Co-Au-Ni compound CoAuNi [I4mm]
functional: PET-OMat-S (machine-learned potential)
elastic tensor component C$_{44}$: 79.64 GPa
ν (Hill average): 0.339
polycrystalline P-wave velocity: 4.333 km/s
transverse sound velocity v$_t$ of the polycrystalline aggregate: 2.138 km/s
θ$_D$ from elastic constants: 301.6 K

Mg-Rh-In compound Mg$_6$RhIn$_2$ [P$\bar{6}$2m]
functional: MACE-MPA-0 (machine-learned potential)
elastic tensor component C$_{44}$: 17.61 GPa
ν (Hill average): 0.294
polycrystalline P-wave velocity: 4.130 km/s
transverse sound velocity v$_t$ of the polycrystalline aggregate: 2.231 km/s
θ$_D$ from elastic constants: 267.9 K

TiGaAl2 [I4/mmm]
functional: PET-OMat-S (machine-learned potential)
elastic tensor component C$_{44}$: 73.64 GPa
ν (Hill average): 0.208
polycrystalline P-wave velocity: 6.562 km/s
transverse sound velocity v$_t$ of the polycrystalline aggregate: 3.983 km/s
θ$_D$ from elastic constants: 520.9 K

Zn-Zr-Ti compound Zn$_2$ZrTi [P4mm]
functional: PET-OMAD-S (machine-learned potential)
elastic tensor component C$_{44}$: 74.96 GPa
ν (Hill average): 0.298
polycrystalline P-wave velocity: 4.886 km/s
transverse sound velocity v$_t$ of the polycrystalline aggregate: 2.619 km/s
θ$_D$ from elastic constants: 341.5 K

Ti-Mo-Al compound Ti$_2$MoAl [Fm$\bar{3}$m]
functional: GGA-PBEsol
elastic tensor component C$_{44}$: 49.28 GPa
ν (Hill average): 0.370
polycrystalline P-wave velocity: 6.152 km/s
transverse sound velocity v$_t$ of the polycrystalline aggregate: 2.798 km/s
θ$_D$ from elastic constants: 376.2 K

lead iridium fluoride (PbIrF$_6$) [R$\bar{3}$]
functional: SevenNet-l3i5 (machine-learned potential)
elastic tensor component C$_{44}$: 13.55 GPa
ν (Hill average): 0.221
polycrystalline P-wave velocity: 2.056 km/s
transverse sound velocity v$_t$ of the polycrystalline aggregate: 1.230 km/s
θ$_D$ from elastic constants: 153.6 K

In$_4$PAs$_2$Sb [P$\bar{4}$m2]
functional: PET-OMat-S (machine-learned potential)
elastic tensor component C$_{44}$: 31.82 GPa
ν (Hill average): 0.283
Vickers hardness predicted by an empirical model: 3.585 GPa
polycrystalline P-wave velocity: 3.885 km/s
transverse sound velocity v$_t$ of the polycrystalline aggregate: 2.138 km/s
θ$_D$ from elastic constants: 227.2 K

AgCuIn2S4 [I-42m]
functional: GGA-PBEsol
elastic tensor component C$_{44}$: 29.57 GPa
ν (Hill average): 0.363
polycrystalline P-wave velocity: 4.460 km/s
transverse sound velocity v$_t$ of the polycrystalline aggregate: 2.069 km/s
θ$_D$ from elastic constants: 246.8 K

calcium magnesium silicide (CaMgSi) [P4/nmm]
functional: PET-OMAD-S (machine-learned potential)
elastic tensor component C$_{44}$: 37.28 GPa
ν (Hill average): 0.192
polycrystalline P-wave velocity: 6.626 km/s
transverse sound velocity v$_t$ of the polycrystalline aggregate: 4.093 km/s
θ$_D$ from elastic constants: 474.6 K

CaAlGeH [P3m1]
functional: SevenNet-l3i5 (machine-learned potential)
elastic tensor component C$_{44}$: 22.15 GPa
ν (Hill average): 0.319
polycrystalline P-wave velocity: 4.742 km/s
transverse sound velocity v$_t$ of the polycrystalline aggregate: 2.447 km/s
θ$_D$ from elastic constants: 310.8 K

La2PSb [P4/mmm]
functional: PET-OMat-S (machine-learned potential)
elastic tensor component C$_{44}$: 21.79 GPa
ν (Hill average): 0.272
polycrystalline P-wave velocity: 4.312 km/s
transverse sound velocity v$_t$ of the polycrystalline aggregate: 2.412 km/s
θ$_D$ from elastic constants: 253.0 K

SrPbCu2Sb2 [P-3m1]
functional: PET-OMat-S (machine-learned potential)
elastic tensor component C$_{44}$: 26.57 GPa
ν (Hill average): 0.269
polycrystalline P-wave velocity: 3.458 km/s
transverse sound velocity v$_t$ of the polycrystalline aggregate: 1.942 km/s
θ$_D$ from elastic constants: 217.7 K